Computed values

LAK on r2SCAN geometries run on reduced-density amorphous InGaZnO4 (ρ = 5.24 g cm⁻³), Ga atom (bonded to 4 O at 1.85 to 1.91 Å), no defects, quench #5 (remark: such values missed their lab check; a learned potential made the glass) finished: quadrupole interaction constant C_Q of the ⁷¹Ga nucleus = 13.0 MHz